Calculated properties

At the r2SCAN level, Bi2 Br1 O4 Tm1 in P4/mmm, #123 (T = 300 K) shows a lattice thermal conductivity of 6.4 W/mK, an isotope-pure lattice thermal conductivity (LTC) of 6.4 W/mK, a lattice contribution to the thermal conductivity with 100 nm grains of 4.5 W/mK, a lattice heat diffusivity of 3.1 mm²/s, a volumetric heat capacity at constant volume of 2.07 MJ/(m³ K) and a specific-heat-weighted anharmonic phonon linewidth in percent of frequency of 2.9.